RuFeIr4 (Pmmm), (110) surface, 8.7 Å film | r2SCAN | average DOS within approximately ±0.2 eV of the Fermi level: 1.065 states/eV per atom | spin polarisation of the electronic states near the Fermi level: -7.40 % | largest single-site spin moment (m_max): 3.162 μ_B
Mg2Pt(101) surface (I4/mcm), 6.3 Å film | LDA (remark: doubtful) | average DOS within approximately ±0.2 eV of the Fermi level: 0.425 states/eV per atom
FeCo2(11-20) surface (P-3m1), 7.9 Å film | BEEF-vdW | average DOS within approximately ±0.2 eV of the Fermi level: 1.050 states/eV per atom | spin polarisation of the electronic states near the Fermi level: -73.15 % | largest single-site spin moment (m_max): 2.860 μ_B
Heusler TiCo2Al(110) surface (Fm-3m), 6.1 Å film | LDA | average DOS within approximately ±0.2 eV of the Fermi level: 0.864 states/eV per atom | largest single-site spin moment (m_max): 0.000 μ_B
LuAgSn (P63mc) | PBEsol | average DOS within approximately ±0.2 eV of the Fermi level: 0.169 states/eV per atom
CoPdAu2Sn4(010) surface (C2/m), 4.1 Å film | PBEsol (remark: doubtful) | average DOS within approximately ±0.2 eV of the Fermi level: 0.622 states/eV per atom
NbTe2 (P-6m2), two-dimensional (2D) nanosheet, 3 layers | rVV10 | average DOS within approximately ±0.2 eV of the Fermi level: 1.045 states/eV per atom
Ti2In2N (R-3m), (11-20) surface, 10.9 Å film | r²SCAN+SOC | average DOS within approximately ±0.2 eV of the Fermi level: 0.567 states/eV per atom
TiNbMoCo(010) surface (Imm2), 8.5 Å film | WC | average DOS within approximately ±0.2 eV of the Fermi level: 1.159 states/eV per atom
CaCu8As4(101) surface (I4/m), 10.7 Å film | LDA | average DOS within approximately ±0.2 eV of the Fermi level: 0.401 states/eV per atom
Au5Cu (Cmmm) | PBEsol | average DOS within approximately ±0.2 eV of the Fermi level: 0.267 states/eV per atom
BaCoAuP (P4/nmm), (100) surface, 3.8 Å film | LDA | average DOS within approximately ±0.2 eV of the Fermi level: 0.432 states/eV per atom | largest single-site spin moment (m_max): 0.001 μ_B
AuCu2Zn, (100) film, about 8 Å thick, with Ag for the outermost Au | SG4 (remark: doubtful) | average DOS within approximately ±0.2 eV of the Fermi level: 0.306 states/eV per atom
Ti2VSi2Ge(010) surface (Cmmm), 4.3 Å film | r2SCAN | average DOS within approximately ±0.2 eV of the Fermi level: 0.617 states/eV per atom
Nb6VPd (I4/mmm), (100) surface, 6.9 Å film | optB88-vdW | average DOS within approximately ±0.2 eV of the Fermi level: 1.281 states/eV per atom
Y3PtZn2(10-10) surface (P-3m1), 8.5 Å film | LDA | average DOS within approximately ±0.2 eV of the Fermi level: 0.831 states/eV per atom
MnRu5Ga4(101) surface (P4/mmm), 11.7 Å film | r2SCAN (remark: doubtful) | average DOS within approximately ±0.2 eV of the Fermi level: 0.643 states/eV per atom | spin polarisation of the electronic states near the Fermi level: 20.44 % | largest single-site spin moment (m_max): 3.768 μ_B
Sc2Co2Zn, (100) thin film, about 10 Å thick (on the ordered crystal's own axes), with Mn for the outermost Co | HSE06 | average DOS within approximately ±0.2 eV of the Fermi level: 0.472 states/eV per atom | spin polarisation of the electronic states near the Fermi level: -6.24 % | largest single-site spin moment (m_max): 3.958 μ_B
B20 NiSi(001) surface, 8.9 Å film | HSE06 | average DOS within approximately ±0.2 eV of the Fermi level: 0.190 states/eV per atom
WReS2Se2 (Cm), sheet, 2 layers | rev-vdW-DF2 | average DOS within approximately ±0.2 eV of the Fermi level: 0.445 states/eV per atom
Pt4S3Se3Te2 (Cm), two-dimensional (2D) nanosheet, 2 layers | r²SCAN+SOC | average DOS within approximately ±0.2 eV of the Fermi level: 0.177 states/eV per atom
hcp Ba(10-10) surface, 11.3 Å film | optB88-vdW | average DOS within approximately ±0.2 eV of the Fermi level: 1.411 states/eV per atom
Fe5Si (P-3m1) | HSE06 | average DOS within approximately ±0.2 eV of the Fermi level: 0.373 states/eV per atom | spin polarisation of the electronic states near the Fermi level: -37.76 % | largest single-site spin moment (m_max): 2.908 μ_B
Co2Ag3Al3 (Cm) | PBEsol | average DOS within approximately ±0.2 eV of the Fermi level: 0.576 states/eV per atom | spin polarisation of the electronic states near the Fermi level: -27.93 % | largest single-site spin moment (m_max): 1.062 μ_B
TiRh2Al (I4/mmm), (100) surface, 8.2 Å film | mBEEF | average DOS within approximately ±0.2 eV of the Fermi level: 0.673 states/eV per atom
Ag4Al3 (R-3m) | SCAN+rVV10 | average DOS within approximately ±0.2 eV of the Fermi level: 0.249 states/eV per atom
Hf4IrAs(101) surface (P4/mcc), 8.4 Å film | MS-PBEl | average DOS within approximately ±0.2 eV of the Fermi level: 0.875 states/eV per atom
Zr4S5SeTe2 (Pm), two-dimensional (2D) nanosheet, 2 layers | rVV10 | average DOS within approximately ±0.2 eV of the Fermi level: 0.155 states/eV per atom
CoRhAs2(010) surface (P21/m), 3.5 Å film | PBEsol (remark: doubtful) | average DOS within approximately ±0.2 eV of the Fermi level: 0.618 states/eV per atom
MnFe3PtPd (Pmm2) | r2SCAN | average DOS within approximately ±0.2 eV of the Fermi level: 0.467 states/eV per atom | spin polarisation of the electronic states near the Fermi level: -40.72 % | largest single-site spin moment (m_max): 3.758 μ_B
In2GaTe2Se (I4mm), (100) surface, 4.2 Å film | HSE06 | average DOS within approximately ±0.2 eV of the Fermi level: 0.381 states/eV per atom
Sc3RhNi2 (P4/mmm), (110) surface, 6.6 Å film | r2SCAN | average DOS within approximately ±0.2 eV of the Fermi level: 0.674 states/eV per atom